Simulation summary

With r²SCAN+rVV10, we obtain for MgIn₂ (space group I4/mmm) a density of 5.98 g/cc, an energy above the lowest-energy combination of other phases of 32 meV/atom, an E_coh of 2.44 eV per atom and a DOS at EF of 0.38 per eV per atom.

With DFT-r2SCAN, we obtain for ordered HfGa₀.₅Al₀.₅ (space group I4₁md) a density of 10.01 g/cc, an E_coh of 5.29 eV per atom and a DOS at EF of 0.431 per eV per atom.

Calculations on alpha-Na2S2 (space group P-62m) with r²SCAN+rVV10 yield a density of 2.10 g/cc, an energy above the lowest-energy combination of other phases of -12 meV/atom and an E_coh of 3.12 eV per atom. In experiments on it, the density is 2.01 g/cm³ (α, Na2O2 type).

Calculations on LiVO₂ (space group C2/m) with r²SCAN+U yield a density of 4.17 g/cc and an energy above the lowest-energy combination of other phases of -26 meV/atom. As measured, LiVO2 (R-3m) has a density of 4.4 g/cm³.

With DFT-r2SCAN, we obtain for Sr₁₂GdBi₁₁Cu₁₂S₃₆ (space group Pm) a density of 5.50 g/cc, an energy above the lowest-energy combination of other phases of 12 meV/atom and an E_coh of 3.96 eV per atom.

Calculations on Zr₃Sb (space group P4₂/n) with DFT-r2SCAN yield a density of 7.09 g/cc, an energy above the lowest-energy combination of other phases of 13 meV/atom, an E_coh of 5.47 eV per atom and a DOS at EF of 0.65 per eV per atom.

With DFT-r2SCAN, we obtain for Pd3B2 (space group Pbcn) (no spin) a density of 9.48 g/cc, an E_coh of 5.02 eV per atom and a DOS at EF of 0.232 per eV per atom.

Calculations on RbNb₅O₁₃ (space group P2/c) with DFT-r2SCAN yield a density of 4.81 g/cc, an energy above the lowest-energy combination of other phases of 21 meV/atom and an E_coh of 6.53 eV per atom.